Calculated properties

| Compound | Symmetry | System | Theory | Remark | Result |
|---|---|---|---|---|---|
| am-In2O3 | - | O atom (bonded to 4 In; 3.91 Å from the defect) at interstitial H (charge -1; as H on metal; nearest metals In at 1.9 Å, In at 1.9 Å, In at 2.7 Å, In at 2.7 Å and In at 3.4 Å) | LAK on r2SCAN geometries | such values missed their lab check; a learned potential made the glass; usually not the lowest form at this charge; includes a lasting rearrangement of the glass | ¹⁷O quadrupole coupling constant (C_Q) -1.47 MHz |
| polar orthorhombic (Pca21) HfO2 with Lu on 3.12% of the cation sites and Nb on 3.12% of the cation sites | - | stress-free, one quasi-random Hf30LuNbO64 cell, single domain, axis 1 the long one and 3 along the polarization as counted from fluorite | r2SCAN+rVV10 | - | clamped-ion e33 0.63 C/m²; internal-strain contribution to the piezoelectric constant e33 -2.02 C/m²; frozen-ion elastic constant C33 452 GPa |
| GaN | - | substitutional Se impurity at the N site, in its lowest form at each charge | HSE06 | not checked against measurements | hydrostatic strain-induced shift in formation energy for charge state q = +1 at ΔV/V = -1.5%, with E_F at the valence band maximum 309 meV; hydrostatic strain-induced shift in formation energy for charge state q = +1 at ΔV/V = +1.5%, with E_F at the valence band maximum -300 meV; E_form(ε_biax = -2%) − E_form(ε_biax = 0), (001) plane, q = +1, E_F = E_V 684 meV; E_form(ε_biax = +2%) − E_form(ε_biax = 0), (001) plane, q = +1, E_F = E_V -511 meV; formation energy change ΔE_form at the VBM for defect charge +1 (uniaxial stress ∥ [100], -1% strain) 150 meV; formation energy change ΔE_form at the VBM for defect charge +1 (uniaxial stress ∥ [100], +1% strain) -77 meV |
| wurtzite Al0.67Sc0.33N with Mg on 2.08% of the cation sites and Hf on 2.08% of the cation sites | - | stress-free, one quasi-random Al30Sc16HfMgN48 cell, uniform polarization reversal through the layered hexagonal structure | r2SCAN | the same calculation in r2SCAN+rVV10 missed its lab check; real films switch at far lower fields | forward intrinsic coercive field (maximum-slope estimate from the switching path) 12.2 MV/cm; intrinsic coercive field from max. dE/dP along the path, backward switching 11.3 MV/cm |
| ScI3 adsorbed on Sc/Si-terminated ScSi(010) (axes c < a < b) | - | - | rev-vdW-DF2 | this method missed its lab check | energy of adsorption (negative = exothermic) -4.22 eV; formation energy referenced to solid Sc and gas-phase HI and H2 -8.24 eV |
| an adatom of Cl on free-standing monolayer 2H-MoSe2 | - | - | HSE06 | such sites, shapes and spins missed their lab check | height of the Cl atom above the outermost atomic plane (q = 0) 2.47 Å; Q_B(Cl) at q = 0 -0.39 e; μ_spin, net, at charge -1 0.0 Bohr magnetons; d(Cl–Se) to the nearest neighbour at q = -1 3.09 Å; height of the Cl atom above the outermost atomic plane (q = -1) 2.46 Å; Q_B(Cl) at q = -1 -0.73 e |
| amorphous 3:2:1 indium-gallium-zinc oxide | - | Ga atom (bonded to 4 O; 3.39 Å from the defect) at an O vacancy (charge 0; the missing O was bonded to 2 In and 1 Ga; nearest metals In at 1.7 Å, In at 1.8 Å, Ga at 2.4 Å, In at 3.0 Å and Ga at 3.4 Å) | r2SCAN | not checked against measurements; a learned potential made the glass; with the core hole its sign may differ | Ga 1s BE shift (initial state only) vs. mean Ga BE of the defect-free film 0.12 eV; Ga 1s binding energy shift in the initial-state approximation, relative to the same atom without the defect -0.03 eV |
| zinc blende Ge0.5Si0.5 | F-43m | substitutional Ag impurity at the Ge site | DD-RSH-CAM | less sure for a partly filled d or f shell; a charge may not be stable | E(2−/1−) - E_VBM 0.91 eV; E_CBM - E(2−/1−) 0.10 eV |
| slab of Pca2_1 Hf0.5Zr0.5O2(001) in contact on both sides with the (001) surface of short-circuited molybdenum electrodes | - | 8 cation planes thick, ordered alloy, bcc Mo strained to fit the film, abrupt single-domain model, polarization counted from cubic fluorite | RPBE on r2SCAN+rVV10 geometries | not checked against measurements; the electrode is strained by up to 5.6% | electric field in the film perpendicular to the interfaces (positive in the polarisation direction) 1.5 MV/cm |
| the gas-phase dissociative electron attachment e⁻ + Rh(thd)(CO)2 → Rh(CO)2⁻ + thd | - | thd: 2,2,6,6-tetramethyl-3,5-heptanedionato | r2SCAN-D4//ωB97X-D3(BJ) | not checked against measurements | E_th (thermochemical, 0 K) 2.10 eV |
| one added water molecule (whole or as two hydroxyls) in amorphous In-Zn oxide (In:Zn = 2:1) | - | at a site beside a void where it rests at charge 0 as two hydroxyls, with O bonded to In at 2.19 Å, In at 2.22 Å, In at 2.29 Å, and O bonded to In at 2.14 Å, In at 2.22 Å, In at 2.50 Å, Fermi level at the conduction band minimum, against water vapour | HISS | a learned potential made the glass; not checked against measurements, and a related check on crystals missed; without dispersion; one site in one model | formation energy at charge 0 -0.88 eV |
| SiO2(101) surface in the α-cristobalite phase with a silanol number of 4.9 OH/nm² (single silanols) | - | etch step (*O)3SiCl + H2O(g) → (*O)3Si(OH) + HCl(g) (H2O replacing Cl), 1.63 nm² cell | RPBE//r2SCAN+rVV10 | r2SCAN+rVV10 missed its lab check on barriers; a higher saddle may lie on the way | E_act (adsorbed reactants → TS) 1.26 eV; relative TS energy (separated reactants = 0) 0.86 eV; reverse activation energy relative to the adsorbed products 1.14 eV |
| amorphous indium gallium oxide (In:Ga = 2:1 in atomic ratio) with interstitial oxygen | - | at a site where it rests at charge 0 as a peroxide ion, with O bonded to Ga at 1.86 Å, In at 2.17 Å, and O bonded to In at 2.22 Å, In at 2.52 Å, Fermi level at the conduction band minimum, against ½O2 | HSE06 | a learned potential made the glass; not checked against measurements, and a related check on crystals missed; a single hole may be bound too weakly; one site in one model; includes a lasting rearrangement of the glass; a lower form of another sort isn't counted | formation energy at charge -1 0.65 eV |
| dissociation of adsorbed SiH2OCH3 into adsorbed CH3O and SiH2 on the Si-terminated TaSi2(10-12) surface | - | - | harmonic transition-state theory on optB88-vdW//rev-vdW-DF2 | the same calculation in rev-vdW-DF2 missed its lab check on barriers | log10 k_b (s⁻¹ per site, unit coverages) at 300 °C 9.5 |
| bare (0001) surface of α-Al2O3 | - | C atom (in C4H10Ga; bonded to 2 H, C and Ga, and to Al of the surface) of reacted GaEt3 (split into C4H10Ga (on Al and O) and C2H5 (on Al)), coverage 0.73 per nm² | PBEsol ΔSCF on r2SCAN+rVV10 geometries | its lab check passed, but had no case like this; other products may be lower | binding energy E_b of the carbon 1s level with respect to the vacuum level of the surface without adsorbates (calibrated to one measured line) 289.65 eV |
| reduced-density amorphous InGaZnO4 (ρ = 5.53 g cm⁻³) | - | O atom (bonded to 2 In and 2 Zn; 3.21 Å from the defect) at an O vacancy (charge 0; the missing O was bonded to 1 In, 1 Ga and 1 Zn; nearest metals Ga at 1.6 Å, In at 1.8 Å, Zn at 1.9 Å, Zn at 3.1 Å and Zn at 3.1 Å) | LAK on r2SCAN geometries | such values missed their lab check; a learned potential made the glass; includes a lasting rearrangement of the glass; the sign means little, as η is near 1 | ¹⁷O quadrupole coupling constant (C_Q) 1.62 MHz |
| dissociative electron capture by PH2(OH) in the gas phase giving PH2 + OH⁻ | - | - | r2SCAN-D4//ωB97X-D3(BJ) | not checked against measurements | E_th (thermochemical, 0 K) 1.96 eV |
| (21-30) 180° domain wall in wurtzite CdSe | - | an IDB* with a kink every 2½ cells, whose step moves those kinks, at +3% biaxial strain across the polar axis | r2SCAN+rVV10 | this method missed its lab check | domain-wall expansion (wall-normal) 11 pm |
| GaAs(110), with one OH on each top Ga and one H on each top As | - | N atom (in C6H18HfN3; bonded to 2 C and Hf; accepting an H bond from O; one of 3 alike) of the adsorbed product of the step O-H* + Hf(NMe2)4 → O-Hf(NMe2)3* + HNMe2, coverage 0.74 per nm² | r2SCAN ΔSCF on r2SCAN+rVV10 geometries | not checked against measurements; the surface is metastable, as it has a lower form; the product may have lower forms | N 1s ΔBE (ref.: N bound to 2 C and 1 Hf in gaseous Hf[N(CH3)2]4) -0.58 eV; nitrogen 1s chemical shift (initial-state part, relative to nitrogen bonded to 2 C and Hf in TDMAH vapour) 0.54 eV; N 1s final-state shift referenced to N bonded to 2 C and Hf in gaseous TDMAHf -1.12 eV |
| Si | Fd-3m | in uniaxial strain normal to (111), lateral lattice held | r2SCAN | not checked against measurements | uniaxial-strain ideal strength σ_ideal at the first Cauchy stress maximum 20.9 GPa; nominal tensile strain at the stress maximum 18 %; ideal strength normalized by the longitudinal modulus 0.101 |
| lanthanum-doped wurtzite GaN (4.17% of cation sites) | - | stress-free, one quasi-random Ga46La2N48 cell | r2SCAN | not checked against measurements | thickness coupling coefficient kt² 1.6 % |
| m-ZrO2 | - | F-Si pair (F_O–Si_Zr), charge +1, on the O site with 3 Zr at 2.05 to 2.16 Å, atom: O with 1 Si at 1.78 Å and 3 Zr at 2.23 to 2.78 Å, 1.8 Å from the defect | HSE06 ΔSCF on r2SCAN geometries | such values missed their lab check | O 1s core-level shift relative to the same site in the perfect crystal 0.24 eV; O 1s core-level shift with respect to the site-averaged pristine bulk value 0.49 eV |
| unimolecular decomposition of MoBr(CO)3(g) to Mo(CO)3(g) and Br(g) | - | - | B2GP-PLYP-D3(BJ)//ωB97X-D3(BJ) | not checked against measurements | bond cleavage energy at 0 K 2.99 eV |
| the reaction CHCO* → CH* + CO* on Pt(111) | - | - | harmonic transition-state theory on rev-vdW-DF2 | this method missed its lab check on barriers | log10(k_1/s⁻¹), forward step, T = 200 °C 6.0; log10(k_1/s⁻¹), forward step, T = 300 °C 7.4; log10(k_1/s⁻¹), forward step, T = 400 °C 8.3; log10 k_b (s⁻¹ per site, unit coverages) at 300 °C -1.9 |